First-principles data

crystal  symmetry  theory  valence-band spin splitting Δv [meV]  VB spin-splitting coefficient α [eV Å]  conduction band spin-splitting energy [meV]  CB spin-splitting coefficient α [eV Å]
MgTeO4  P21/c  r²SCAN + SOC  0.00  0.00  0.00  0.00